Simulation summary

PBEsol ΔSCF on HSE06 geometries predicts that an O atom (bonded to 2 Si at 1.64 to 1.65 Å with an angle of 141°; 2.0 Å from the defect's centre; at the Si/SiO2 interface at the channel's lower face) at a Si dangling bond (backed by two Si and one O) with added F (charge 0; 0.2 Å into the amorphous SiO2 from the Si/SiO2 interface at the channel's lower face) in a stack of Si(001)-supported HfO<sub>2</sub>/SiO<sub>2</sub> containing La dopants (remark: atoms' shifts narrowly missed their lab check; one small model of the interface) has an O 1s BE shift vs. the mean BE inside defect-free a-SiO<sub>2</sub> on the channel's top surface of -1.05 eV, an initial-state contribution to the O 1s core-level shift, referenced to the mean line in the defect-free amorphous SiO<sub>2</sub> on the channel's upper face of -0.02 eV and a ΔE<sub>FS</sub>(O 1s) relative to the mean line in defect-free amorphous SiO<sub>2</sub> on the channel's upper face of -1.03 eV.